compound & system & method & remark & Arrhenius activation energy of the reaction from the adsorbed state at 400 °C [eV] & log10[k(400 °C)/s⁻¹] for the adsorbed precursor state reacting & log10 of the backward rate constant (s⁻¹) at 400 °C & log10 of the forward turnover frequency in s⁻¹ at 400 °C, neglecting the reverse reaction \\
\hline
dried amorphous SiO2 with 1.4 × 10¹⁴ free OH/cm² and strained, exposed surface Si & reaction MoCl5 → MoCl4* + Cl* at a full inhibitor layer of aniline (bound by aniline → C6H6N* + H*; 1.4 per nm²), 1.45 nm² cell, gas at 10 Pa & transition-state theory on optB88-vdW//r²SCAN+rVV10 & not checked against measurements; one patch of a glass that a learned potential made; the slab has a lower form; with estimated vibrations & 1.44 & 2.4 & 4.2 & -2.7 \\